First-principles data

Fe4Ge (space group I4/m, #87), (110)-oriented surface, slab thickness = 4.4 Å | GGA-PBEsol | electronic density of states near the Fermi level (within about 0.2 eV) 0.983 states/eV per atom | spin polarization near the Fermi level -46.77 % | maximum local spin moment 2.612 Bohr magnetons